Calculated properties

Na2Zr(OH)6 in P-3 by r²SCAN+rVV10 -> magnetic moment per atom 0.00 μB/atom
AgPb2CdO6 in Cmmm by r2SCAN meta-GGA -> magnetic moment per atom 0.00 μB/atom
LiBF4 in I-4 by r2SCAN meta-GGA -> magnetic moment per atom 0.00 μB/atom
ScIrS (scandium iridium sulfide) in F-43m by r2SCAN meta-GGA -> magnetic moment per atom 0.00 μB/atom
Ba3CuZnSb3 in Amm2 by r2SCAN meta-GGA -> magnetic moment per atom 0.00 μB/atom
NaGa2AlF6 (sodium gallium aluminum fluoride) in Fm-3m by r2SCAN meta-GGA -> magnetic moment per atom 0.00 μB/atom
CaZn2Ga2 in I4/mmm by GGA-PBEsol -> magnetic moment per atom 0.00 μB/atom
Pt2HgZn in P4/mmm by r2SCAN meta-GGA -> magnetic moment per atom 0.00 μB/atom